Formula & Symmetry & Case & Theory & Remark & Result \\
\hline
CaSc8In22TcS48 & R3 & - & r2SCAN & - & compression modulus 84 GPa \\
hexagonal RuZr$_{6}$Sb$_{2}$ & P$\bar{6}$ & - & r2SCAN & - & total magnetic moment per atom 0.00 μB per atom \\
pyrochlore Ir$_{2}$La$_{2}$O$_{7}$ & - & - & r2SCANh & the magnetic order is undecided & total magnetic moment per atom 0.00 μB per atom \\
(0 0 1) orthorhombic IrHf$_{2}$LuGeAs surface & Pmmn & slab: large & RPBE & - & DFT-RPBE CO adsorption energy -0.51 eV \\
WNi6Sb & P-3m1 & - & r2SCAN & - & elastic shear modulus 78 GPa; modulus of elasticity 208 GPa \\
Pt31GeS32 & Amm2 & - & r2SCANh & - & calculated E$_{g}$ 0.98 eV \\
cubic Al$_{4}$Ni$_{3}$Co & Im$\bar{3}$m & - & r2SCAN & - & volume per atom 11.7 Å^3/atom \\
monoclinic RhLa$_{3}$C$_{4}$ & C2/m & - & r2SCAN+rVV10 & - & elastic shear modulus 32 GPa; modulus of elasticity 86 GPa \\
(2 1 0) orthorhombic Tc$_{2}$P surface & Pnma & - & r2SCAN & - & surface formation energy 2.23 J m-2 \\
Nb11RuSi24 & C222 & - & r2SCAN & - & E$_{f}$ -0.51 eV/atom \\
ZrTiFeNiSb2 & I212121 & - & HSE06 & - & calculated E$_{g}$ 0.99 eV \\
trigonal Sr$_{3}$Ga$_{3}$Ge$_{2}$TaO$_{14}$ & P321 & - & r2SCAN & - & E$_{f}$ -2.59 eV/atom \\
InVI3 & Cmcm & - & r2SCAN+rVV10 & - & electron density-of-states effective mass 2.21 m₀; m*$_{DOS}$,h 1.58 m₀; smallest splitting between the lowest and next conduction bands near the conduction band minimum 0.21 eV; electron effective mass in the lightest direction 0.72 m₀; largest principal value of the conduction-band effective mass tensor 4.50 m₀; splitting between the spin-up and spin-down conduction band minima 0.59 eV \\
(2 1 0) tetragonal CuPdFe$_{2}$ surface & P4mm & - & r2SCAN & - & electron work function 4.29 eV \\
KHf10O2N9 & P-3m1 & - & r2SCAN & - & density 12.47 g/cm³; formation energy ΔE$_{cp}$ relative to the most competing phases 48 meV atom⁻¹; E$_{coh}$ 7.24 eV/atom; Fermi-level density of states 0.18 per eV per atom \\
orthorhombic Pd$_{6}$SiSb & Pmc2$_{1}$ & - & r2SCAN & - & elastic shear modulus 23 GPa; modulus of elasticity 64 GPa \\
triclinic TiNi$_{7}$Y$_{7}$LiF$_{40}$ & P1 & - & r2SCAN+U & - & volume per atom 13.9 Å^3/atom \\
MgSnO2(OH)2 & P21/c & - & r2SCAN+rVV10 & - & volume per atom 9.2 Å^3/atom \\
(0 1 0) orthorhombic Cs$_{2}$Te$_{2}$ surface & Pbam & - & r2SCAN+rVV10 & - & ionisation energy 2.91 eV \\
triclinic Co$_{5}$Na$_{2}$O$_{10}$ & P1 & - & r2SCAN+U+rVV10 & - & max. atomic moment 1.04 μB; saturation magnetization 0.00 T; ferromagnetic stabilization energy relative to the lowest competing magnetic order -18 meV per magnetic atom \\
monoclinic Ge$_{5}$Se$_{6}$ & C2/m & - & r2SCAN+rVV10 & - & compression modulus 48 GPa \\
orthorhombic BiPbLa$_{2}$ & Pmmn & - & r2SCAN+rVV10 & - & E$_{f}$ -1.04 eV/atom \\
KLa2AuO5 & P4/mbm & - & r2SCAN & - & E$_{f}$ -2.48 eV/atom \\
cubic ZnHf & Pm$\bar{3}$m & - & r2SCAN, harmonic & - & lowest zone-center optical phonon frequency from r2SCAN (imaginary modes shown as negative) 168 1/cm; highest zone-centre mode frequency from r²SCAN, neglecting LO–TO splitting 168 1/cm; r2SCAN minimum phonon frequency ω$_{min}$ over cell-doubling modes (< 0 if imaginary) 67 1/cm; phonon ω$_{min}$ (r2SCAN, negative if imaginary, else 0) 0 1/cm; highest frequency in the r²SCAN phonon dispersion 218 1/cm; ⟨ω$_{ph}$⟩ (r2SCAN) 134 1/cm \\